DFT results

Calculations on GaVS2Se2 (space group Pm) with DFT (LDA) (remark: doubtful: it includes the strain energy of another functional's geometry) yield an enthalpy of formation of -0.61 eV atom⁻¹.

With PET-OMAD-S (machine-learned potential), we obtain for cubic Laves phase MgZn$_2$ (relaxed from the R32 structure) an enthalpy of formation of -0.14 eV atom⁻¹. Measurements on MgZn2 (ε) find a formation enthalpy of -32.7 kJ/mol.